First-principles data

- MoSi2 (space group I4/mmm), C11b structure, in compression along [001], other stresses relaxed: r2SCAN meta-GGA length of the most stretched Mo–Si bond at 10% compressive strain 2.587 Å, length of the most stretched Mo–Si bond at 12% compressive strain 2.589 Å, length of the most stretched Mo–Si bond at 14% compressive strain 2.594 Å, length of the most stretched Mo–Si bond at 16% compressive strain 2.603 Å